crystal & space group & case & theory & average surface energy of the two slab faces [J/m^2] & isotropic part of the mean tensile surface stress [N/m] \\
\hline
triclinic Ca$_{8}$Al$_{3}$(1$\bar{1}$0) & P$\bar{1}$ & outermost layer Ca, subsurface Ca and 2 Al and, on the other side, outermost layer Ca, subsurface Ca and Ca$_{2}$Al$_{2}$ & DFT-r2SCAN & 0.66 & 0.6 \\
cubic Zr$_{6}$Pt$_{7}$Al$_{16}$(100) & Fm$\bar{3}$m & outermost layer 4 Al, subsurface Zr and, on the other side, outermost layer 4 Al, subsurface Zr$_{4}$Pt$_{3}$ & DFT-r2SCAN & 1.93 & 0.6 \\
monoclinic Cu$_{8}$O$_{7}$(001) & Cm & outermost layer O, subsurface O and Cu and, on the other side, outermost layer O, subsurface 4 Cu & DFT-r2SCAN & 0.91 & 1.7 \\
trigonal Ti$_{6}$ON$_{2}$(10$\bar{1}$0) & P$\bar{3}$1m & outermost layer Ti$_{2}$N, subsurface Ti$_{2}$N and, on the other side, outermost layer Ti$_{2}$O, subsurface Ti$_{2}$N & DFT-r2SCAN & 2.44 & 1.3 \\